Simulation summary

We ran PET-OMat-S+D3(BJ) (machine-learned potential) on WMoSi4 [P2] and found that its VRH shear modulus G is 146.4 GPa, its modulus of elasticity (Hill average) is 361.1 GPa, its νH is 0.233, its longitudinal wave velocity of the polycrystalline aggregate is 7.133 km/s, its transverse sound velocity vt of the polycrystalline aggregate is 4.207 km/s and its Debye temperature derived from elastic moduli is 588.5 K.